Computed values

[harmonic transition-state theory on rev-vdW-DF2] reaction SiOH* → OH* + Si* on Si-terminated tetragonal MoSi2(112) (remark: this method missed its lab check on barriers; the surface itself rearranges): lg(k_fwd/s⁻¹) at 200 °C = 6.0, lg(k_fwd/s⁻¹) at 300 °C = 7.1, lg(k_fwd/s⁻¹) at 400 °C = 7.9
[harmonic transition-state theory on optB88-vdW//rev-vdW-DF2] AlClF2* -> AlClF* + F* on γ-TiAl(110) with Al termination (remark: the same calculation in rev-vdW-DF2 missed its lab check on barriers): lg(k_fwd/s⁻¹) at 200 °C = 5.7, lg(k_fwd/s⁻¹) at 300 °C = 7.0, lg(k_fwd/s⁻¹) at 400 °C = 8.0, log10 of the reverse rate constant in s⁻¹ at 300 °C, per site at unit coverages = 10.7, log10 of the reaction probability per gas-surface collision at 300 °C = 0.0
[harmonic transition-state theory on r2SCAN+rVV10//rev-vdW-DF2] CH2CH2CH2C* → CHCH2CH2C* + H* on Ir(211) (remark: the same calculation in rev-vdW-DF2 missed its lab check on barriers): lg(k_fwd/s⁻¹) at 200 °C = 11.4, lg(k_fwd/s⁻¹) at 300 °C = 11.7, lg(k_fwd/s⁻¹) at 400 °C = 11.9, log10 of the reverse rate constant in s⁻¹ at 300 °C, per site at unit coverages = 6.8
[harmonic transition-state theory on r2SCAN+rVV10//rev-vdW-DF2] the reaction Rh(cod)(Cp)* → Rh(cod)* + (Cp)* on Rh(111), cod: 1,5-cyclooctadiene (remark: the same calculation in rev-vdW-DF2 missed its lab check on barriers; the path may rise further; only an estimate, as no saddle converged; the slab's lower magnetic state isn't used): lg(k_fwd/s⁻¹) at 200 °C = 7.6, lg(k_fwd/s⁻¹) at 300 °C = 8.4, lg(k_fwd/s⁻¹) at 400 °C = 9.0, log10 of the reverse rate constant in s⁻¹ at 300 °C, per site at unit coverages = -10.8, log10 of the reaction probability per gas-surface collision at 300 °C = 0.0
[harmonic transition-state theory on optB88-vdW//rev-vdW-DF2] dissociation step *CHNH2 → *NH2 + *CH on the (321) facet of Mo (remark: the same calculation in rev-vdW-DF2 missed its lab check on barriers): lg(k_fwd/s⁻¹) at 200 °C = 7.6, lg(k_fwd/s⁻¹) at 300 °C = 8.6, lg(k_fwd/s⁻¹) at 400 °C = 9.3, log10 of the reverse rate constant in s⁻¹ at 300 °C, per site at unit coverages = -6.9
[harmonic transition-state theory on optB88-vdW//rev-vdW-DF2] reaction Al(Me-amd)(CH3)* → Al(CH3)* + Me-amd* on Ru(10-15), Me-amd: N,N'-dimethylacetamidinate (remark: the same calculation in rev-vdW-DF2 missed its lab check on barriers; no saddle, as the path falls straight to the products): lg(k_fwd/s⁻¹) at 200 °C = 12.3, lg(k_fwd/s⁻¹) at 300 °C = 12.4, lg(k_fwd/s⁻¹) at 400 °C = 12.5, log10 of the reverse rate constant in s⁻¹ at 300 °C, per site at unit coverages = 7.8
[harmonic transition-state theory on optB88-vdW//rev-vdW-DF2] reaction of adsorbed Ta(CH3)3(NH2)Cl2 with adsorbed H to form adsorbed Ta(CH3)2(NH2)Cl2 and CH4 on the N-terminated (10-11) surface of ε-TaN (remark: the same calculation in rev-vdW-DF2 missed its lab check on barriers; a bond is so stretched that an adsorbate may be little more than its pieces; a pose with a barely broken bond is lower; the barrier may be far too high, as the path may not begin at the reactant's lowest pose; the path may not begin at the reactant's pose): log10(k_f/s⁻¹) at 200 °C, per site at unit coverages = -2.3, log10(k_f/s⁻¹) at 300 °C, per site at unit coverages = 0.5, log10(k_f/s⁻¹) at 400 °C, per site at unit coverages = 2.5
[harmonic transition-state theory on optB88-vdW//rev-vdW-DF2] the reaction SiHF* → SiH* + F* on Si-terminated C54-TiSi2(111) (remark: the same calculation in rev-vdW-DF2 missed its lab check on barriers; the surface itself rearranges): lg(k_fwd/s⁻¹) at 200 °C = 3.8, lg(k_fwd/s⁻¹) at 300 °C = 5.3, lg(k_fwd/s⁻¹) at 400 °C = 6.3, log10 of the reverse rate constant in s⁻¹ at 300 °C, per site at unit coverages = 8.5
[harmonic transition-state theory on RPBE//rev-vdW-DF2] elementary step Rh(CH2CHCH2)3* → Rh(CH2CHCH2)2* + CH2CHCH2* on RhAl(110) with mixed Al/Rh termination (remark: only an estimate, as no saddle converged; the reactant is unbound in this method, so this means little): lg(k_fwd/s⁻¹) at 200 °C = 4.4, lg(k_fwd/s⁻¹) at 300 °C = 5.9, lg(k_fwd/s⁻¹) at 400 °C = 7.0
[harmonic transition-state theory on r2SCAN+rVV10//rev-vdW-DF2] CH3N(C)CH2C* + O* → CH3N(C)CHC* + OH* on Ni(111) (remark: the same calculation in rev-vdW-DF2 missed its lab check on barriers): log10(k_f/s⁻¹) at 200 °C, per site at unit coverages = 4.2, log10(k_f/s⁻¹) at 300 °C, per site at unit coverages = 5.7, log10(k_f/s⁻¹) at 400 °C, per site at unit coverages = 6.8, log10 of the reverse rate constant in s⁻¹ at 300 °C, per site at unit coverages = 4.8
[harmonic transition-state theory on r2SCAN+rVV10//rev-vdW-DF2] reaction HCl* + O* → OH* + Cl* on Al-terminated Al3Ta(110) (remark: the same calculation in rev-vdW-DF2 missed its lab check on barriers; no saddle, as the path falls straight to the products): log10(k_f/s⁻¹) at 200 °C, per site at unit coverages = 13.0, log10(k_f/s⁻¹) at 300 °C, per site at unit coverages = 13.0, log10(k_f/s⁻¹) at 400 °C, per site at unit coverages = 12.8, log10 of the reverse rate constant in s⁻¹ at 300 °C, per site at unit coverages = 3.4
[harmonic transition-state theory on RPBE//rev-vdW-DF2] Sc(C2H5)I2* + H* -> ScI2* + C2H6* on Al/Sc-terminated Al3Sc (111) (remark: the saddle is only one stage's, and another may be higher; DFT didn't follow the whole path): log10(k_f/s⁻¹) at 200 °C, per site at unit coverages = 5.7, log10(k_f/s⁻¹) at 300 °C, per site at unit coverages = 7.0, log10(k_f/s⁻¹) at 400 °C, per site at unit coverages = 8.0, log10 of the reverse rate constant in s⁻¹ at 300 °C, per site at unit coverages = 4.4
[harmonic transition-state theory on RPBE//rev-vdW-DF2] surface reaction CCHCC(a) → CHC(a) + C2(a) over Si-terminated PtSi(011) (axes b < a < c): lg(k_fwd/s⁻¹) at 200 °C = -7.3, lg(k_fwd/s⁻¹) at 300 °C = -3.7, lg(k_fwd/s⁻¹) at 400 °C = -1.1, log10 of the reverse rate constant in s⁻¹ at 300 °C, per site at unit coverages = 3.9
[harmonic transition-state theory on rev-vdW-DF2] cleavage of hydrogen from surface-bound CH3CC, with CH2CC and H both staying adsorbed, on RuAl(100) terminated by aluminum (remark: this method missed its lab check on barriers): lg(k_fwd/s⁻¹) at 200 °C = -2.8, lg(k_fwd/s⁻¹) at 300 °C = -0.2, lg(k_fwd/s⁻¹) at 400 °C = 1.6, log10 of the reverse rate constant in s⁻¹ at 300 °C, per site at unit coverages = 2.0
[harmonic transition-state theory on RPBE//rev-vdW-DF2] *MoO2(NH3)Cl2 → *MoO2Cl2 + *NH3 on β-Mo2N(001) (Mo/N-terminated): lg(k_fwd/s⁻¹) at 200 °C = 6.8, lg(k_fwd/s⁻¹) at 300 °C = 8.1, lg(k_fwd/s⁻¹) at 400 °C = 9.0
[harmonic transition-state theory on r2SCAN+rVV10//rev-vdW-DF2] elementary step CHCHCH* → C2H2* + CH* on TiN(100) with mixed N/Ti termination (remark: the same calculation in rev-vdW-DF2 missed its lab check on barriers): lg(k_fwd/s⁻¹) at 200 °C = -8.6, lg(k_fwd/s⁻¹) at 300 °C = -5.1, lg(k_fwd/s⁻¹) at 400 °C = -2.5, log10 of the reverse rate constant in s⁻¹ at 300 °C, per site at unit coverages = 9.3